LDA gives SnGeSeS (Pm) (2 + 2 superlattice) a mh* (harmonic average over directions) of 0.330 m0.